Computed values

the gas-phase reaction [InCl2(OAc)]2 → 2 InCl2(OAc) was studied in a collision-limit estimate on ωB97M-V//PBE0-D3(BJ) (remark: not checked against measurements), where its upper-bound log10 k(p→∞) at 200 °C, with k in s⁻¹ equals 6.8, its upper-bound log10 k(p→∞) at 300 °C, with k in s⁻¹ equals 8.9 and its upper-bound log10 k(p→∞) at 400 °C, with k in s⁻¹ equals 10.3.

Within a collision-limit estimate on ωB97M(2)//PBE0-D3(BJ), the gas-phase reaction W(SiMe3)Cl5 → WCl5 + SiMe3 (remark: not checked against measurements; spin-orbit coupling is treated only roughly) is found to have an upper-bound log10 k(p→∞) at 200 °C, with k in s⁻¹ of 2.3.

Within a collision-limit estimate on CCSD(T)//PBE0-D3(BJ), the gas-phase reaction ZnCl(O2CH) → ZnCl + O2CH (remark: not checked against measurements; a large T1 diagnostic; the program warned about an electronic state) is found to have an upper-bound log10 k(p→∞) at 200 °C, with k in s⁻¹ of -31.5, an upper-bound log10 k(p→∞) at 300 °C, with k in s⁻¹ of -22.8 and an upper-bound log10 k(p→∞) at 400 °C, with k in s⁻¹ of -16.6.

the gas-phase reaction Sc(OMe)3 → Sc(OMe)2 + OMe was studied in a collision-limit estimate on r2SCAN-D4//PBE0-D3(BJ) (remark: not checked against measurements), where its upper-bound log10 k(p→∞) at 200 °C, with k in s⁻¹ equals -31.2, its upper-bound log10 k(p→∞) at 300 °C, with k in s⁻¹ equals -22.4 and its upper-bound log10 k(p→∞) at 400 °C, with k in s⁻¹ equals -16.3.

Within a collision-limit estimate on CCSD(T)//PBE0-D3(BJ), the gas-phase reaction Mn(allyl)2 → Mn(allyl) + allyl (remark: not checked against measurements; a ground state's spin is unsure; a large T1 diagnostic; the program warned about an electronic state) is found to have an upper-bound log10 k(p→∞) at 300 °C, with k in s⁻¹ of 0.4.